Simulation summary

compound	space group	method	remark	result
AsAlN₂	No. 156	DFT-PBEsol	without LO-TO splitting	highest optical phonon frequency at Γ 843 cm^-1
Mg₃Ag	No. 194	EAM (force field)	-	V/N 21.1 Å³/atom